1. Si(110)/SiO2 interface, Si dangling bond (backed by three Si, a centre of the Pb family) near the interface, 0.7 Å into the Si from interface 2, total charge 0, reaction: Si• + H2 → Si-H + H: hybrid DFT (HSE06) (remark: one path at one site in one model; the bonds that change differ from those named; this method missed its lab check) asymptotic reaction energy (separated reactants to separated products) 1.17 eV
2. OH-terminated α-Al2O3(0001) with 15.3 bridging OH nm⁻², band of the symmetric Si-Cl stretch of Cl bonded to Si (mixed with the motion of the slab's own bonds; one mode per cell) at the reacting site after the step O-H* + SiCl4 → O-SiCl3* + HCl, 1.4 nm² surface cell: r2SCAN+rVV10 (remark: such values missed their lab check in r2SCAN+rVV10; the product may have lower forms; less sure, as it couples to atoms that were held) ω_harm 440 1/cm, harmonic frequency ω of the deuterated analog (D for H) 445 1/cm